DFT results

AgCoHfF7 [Cmcm] by PBE+U -> volume 14 Å³ per atom